{"compound": "a-InGaZnO4", "system": "H that isn't a hydroxyl's at an O vacancy holding one H (charge 0; with one electron trapped on metals)", "method": "LAK on r2SCAN geometries", "remark": "not checked against measurements; a learned potential made the glass; such forms are almost never the stable ones; most sites may ionize in a larger cell; some sites aren't minima in HSE06; some sites ionize in HSE06", "isotropic ¹H hyperfine coupling (mean over 16 sites) [MHz]": 58, "isotropic ¹H hyperfine coupling (lowest of 16 sites) [MHz]": 3, "isotropic ¹H hyperfine coupling (highest of 16 sites) [MHz]": 270, "scatter (1σ) of the isotropic ¹H hyperfine coupling (over 16 sites) [MHz]": 72, "isotropic ¹H hyperfine coupling (mean over the 4 sites where it's bonded to 1 Ga) [MHz]": 100, "isotropic ¹H hyperfine coupling (mean over the 3 sites where it's bonded to 1 Ga and 1 Zn) [MHz]": 48}
{"compound": "the reaction Ni(CH2CHCH2)(Cp)* + H* → Ni(CH2CHCH2)* + CpH* on Ni(111)", "method": "RPBE//rev-vdW-DF2", "remark": "this method puts whole depositions too far uphill", "reaction energy (each species adsorbed separately) [eV]": -0.77}
{"compound": "the reaction CH3C(CH2)N* → CH3CCH2* + N* on Al-terminated θ-CuAl2(001)", "method": "r2SCAN+rVV10//rev-vdW-DF2", "remark": "the same calculation in rev-vdW-DF2 missed its lab check", "activation barrier from the adsorbed reactant [eV]": 1.34}
{"compound": "Cu occupying the Ru sublattice at the Σ9 (221)[1-10] symmetric tilt boundary of CsCl-structured RuAl", "system": "1.25 solute atoms per nm²", "method": "RPBE", "remark": "not checked against measurements", "segregation energy from the same sort of site in bulk RuAl (negative if bound) (most stable site) [eV]": -0.18}
{"compound": "bixbyite Y2O3", "system": "substitutional Si on the Y site (SiY), charge -1, C1 symmetry", "method": "RPBE at r2SCAN's lattice", "mean distance from Si to 3 O neighbours (for the defect's Si) [Å]": 1.715}
{"compound": "amorphous In-Zn mixed oxide with a molar In-to-Zn ratio of 1:3", "system": "Zn atom (neighbours O at 1.98, 2.02, 2.03 and 2.18 Å; nearest metal Zn at 2.92 Å; 2.1 Å from the defect) at an O vacancy (charge +1; the missing O was bonded to 4 Zn; nearest metals Zn at 1.9 Å, Zn at 2.1 Å, Zn at 2.3 Å, Zn at 2.4 Å and Zn at 3.4 Å)", "method": "r2SCAN", "remark": "not checked against measurements; a learned potential made the glass; the structure isn't a minimum in HSE06; it may ionize in a larger cell; the isotropic part lacks core polarization; this form is never the stable one in HSE06", "isotropic ⁶⁷Zn hyperfine coupling [MHz]": 50.7, "principal ⁶⁷Zn hyperfine value (smallest in size) [MHz]": 46.6, "principal ⁶⁷Zn hyperfine value (middle in size) [MHz]": 49.3, "principal ⁶⁷Zn hyperfine value (largest in size) [MHz]": 56.2}
{"compound": "CH2NH2* dissociation to CHNH2* + H* at the (110) surface of tungsten", "method": "optB88-vdW//rev-vdW-DF2", "remark": "not checked against measurements", "reaction energy (each species adsorbed separately) [eV]": -0.35}
{"compound": "D024 HfPd3", "space_group": "P63/mmc", "system": "r2SCAN structure", "method": "r2SCAN + SOC + Boltzmann transport with a constant mean free path", "remark": "the same calculation in r2SCAN missed its lab check", "apparent carrier density from the size of the mean Hall coefficient at 295 K [×10²² cm⁻³]": 2.01, "Hall mobility at 295 K per nm of mean free path [cm²/(V s)]": 0.800}
{"compound": "hydrogen-passivated Si0.5Ge0.5(100)-2×1 surface (one H on each dimer atom)", "system": "O atom (in C3H7O2; bonded to H and C) of reacted EtCOOH (turned into C3H7O2 (with H from the slab, on Si)), coverage 0.82 per nm²", "method": "HSE06 ΔSCF on r2SCAN+rVV10 geometries", "remark": "one random arrangement of the alloy; other products may be lower", "core-level O 1s binding energy (from the vacuum level of the adsorbate-free surface, calibrated to one measured line) [eV]": 537.57}
{"compound": "first transition state in the aqueous oxidation of the Si-Si bond of SiF3-Si(SiH3)3 (a cluster model of silicon) by H2O2", "system": "3 further explicit waters, etchant at 1 mol/L, multistep oxidation; at this point: Si-O forms and H transfer", "method": "ωB97M-V/SMD//B3LYP-D4", "Si-Si Wiberg bond order (bond to the leaving group)": 0.86, "intrinsic atomic orbital charge on the central Si [e]": 1.68, "intrinsic atomic orbital charge on the leaving Si [e]": -0.28, "Si-O Wiberg bond order (forming bond)": 0.41}
{"compound": "one Co atom on free-standing monolayer 1T-HfS2 with two S vacancies, one in each face and as close as they can be", "system": "where it lands", "method": "r2SCAN+rVV10", "remark": "this method missed its lab check", "distance from the sheet's mid-plane [Å]": 1.01}
{"compound": "TiSi", "space_group": "Pnma", "system": "interstitial C, most stable site, C next to 2 Si and 4 Ti", "method": "r2SCAN", "Bader charge of C [e]": -2.27, "Bader volume of C [Å³]": 12.7}
{"compound": "4H-SiC", "system": "substitutional Fe on the Si site (FeSi), 4H polytype, charge +2, spin 1, on the hexagonal site of Si, about C3v symmetry, nucleus: Si with 4 C at 1.88 to 1.89 Å, 5.33 Å from the atom with the most spin, mean of 9 alike", "method": "DD-PBE0 on HSE06 geometries", "remark": "may be spin-contaminated", "net spin on the atom (in its Voronoi cell) [electrons]": 0.001}
{"compound": "Cu", "space_group": "Fm-3m, #225", "system": "complex of an interstitial B atom and a substitutional Cl_Cu defect, 108-site supercell, 3.39 Å apart, sharing no host neighbours, B beside 6 Cu", "method": "r2SCAN", "change in the relaxation volume on pairing [Å³]": 0.8, "largest displacement of a host atom [Å]": 0.20, "Bader charge of B [e]": -0.28, "shortest B-Cu distance [Å]": 1.94, "Bader charge of Cl [e]": -0.60, "shortest Cl-Cu distance [Å]": 2.39}
{"compound": "hydrogenated amorphous silicon carbonitride (SiCN:H) with 21% H (modelled as Si46N32C26H28)", "system": "one H2 molecule, at one cell's lowest site, centred 2.16 Å from the nearest atom of the undisturbed glass, closest contact H to H 2.15 Å", "method": "PBE0-D3(BJ) on r2SCAN+rVV10 geometries", "remark": "not checked against measurements; the glass is a bond-switching model; for the intact gas, which may also react with the glass", "solution energy (from the free gas, negative if bound) [eV]": -0.20}
{"compound": "Cs4Au7Sn2", "space_group": "R-3m", "system": "r2SCAN structure", "method": "LAK + Boltzmann transport with a constant mean free path", "remark": "the same calculation in r2SCAN missed its lab check", "apparent carrier density from the size of the mean Hall coefficient at 295 K [×10²² cm⁻³]": 0.558, "Hall mobility at 295 K per nm of mean free path [cm²/(V s)]": 2.24}